First-principles data

| crystal | symmetry | system | method | remark | result |
|---|---|---|---|---|---|
| Zn on Hf's site near the interface of amorphous HfO2 on amorphous InGa3Zn2O8 | - | 1.3 Å into the amorphous HfO2 from interface 2, at a site bonded to 6 O | TASK | one site in one model; a metastable level in HSE06; the same calculation in HSE06 missed its lab check | 0/-1 CTL referenced to the VBM of amorphous InGa<sub>3</sub>Zn<sub>2</sub>O<sub>8</sub> 0.33 eV |
| bare Al(111) | - | ordered monolayer of the phosphonic acid C4H11O3P (R-PO(OH)2 → RPO3H* + ½ H2, R = butyl), 4.84 molecules per nm², 1 per cell | BEEF-vdW on rev-vdW-DF2 geometries | not checked against measurements | work function of the unfunctionalized surface 4.32 eV |
| β-Ga<sub>2</sub>O<sub>3</sub> | - | Pb at the Ga position, q = +1 defects on Ga(oct) sites at 1E20/cm³, excl. free-carrier scattering | PBEsol (partly with r2SCAN force constants) + T-matrix and Boltzmann transport | the same calculation in r2SCAN missed its lab check on dopants that give free carriers; the defect's scattering is probably a little low | mean defect-induced phonon scattering rate at 1.5 THz 7.8 ns⁻¹; mean defect-induced phonon scattering rate at 2 THz 85 ns⁻¹; mean defect-induced phonon scattering rate at 3 THz 88 ns⁻¹; mean defect-induced phonon scattering rate at 4 THz 62 ns⁻¹; mean defect-induced phonon scattering rate at 6 THz 66 ns⁻¹ |
| monoclinic HfO2 | P21/c | La on Hf's site next to interstitial Cu, charge -1, spin 1/2, about C1 symmetry, nucleus: Cu with 3 O at 1.94 to 2.23 Å and 4 Hf at 2.59 to 2.77 Å, part of the defect and with the most spin | HSE06 | this charge is never the stable one | Voronoi spin population of the atom 0.268 electrons; l = 0 projected spin population in the atom's PAW sphere 0.069 electrons; p-projected spin magnetization within the atom's PAW sphere 0.030 electrons; atomic d spin population ρ<sub>d</sub> (PAW sphere) 0.031 electrons |